First-principles data

Crystal  Symmetry  Theory  Remark  Formation energy [eV atom⁻¹]  experiment
CaMgIn2Al  I-4m2  PBEsol  -  -0.25  -
Pu4YCo3  I4/mcm  PBEsol  doubtful  -0.10  -
CoIrAl  F-43m  PBEsol  -  -0.05  -
Cu2TlAlSe4  Ama2  MACE-MPA-0 (machine-learned potential)  -  -0.41  -
scheelite-type calcium molybdate  -  r2SCAN  -  -2.80  formation enthalpy = -1546.8 kJ/mol (298 K)
Au3NbS2Se2  Cmm2  PBEsol  -  -0.34  -
Pt3TeSe5  R3  LAK  doubtful: it includes the strain energy of another functional's geometry  -0.38  -
Hg3Mg4S3Te4  R3m  PBEsol  -  -0.64  -
WAl4  I4/m  RPA@r2SCAN  -  -0.11  -
Rh2CoAl2  I4/mmm  optB86b-vdW  doubtful: it includes the strain energy of another functional's geometry  -0.42  -
Mo2V2C3  R3m  revTPSS  doubtful: it includes the strain energy of another functional's geometry  -0.36  -
ordered InAs0.875Sb0.125  I-42m  r2SCAN  -  -0.37  -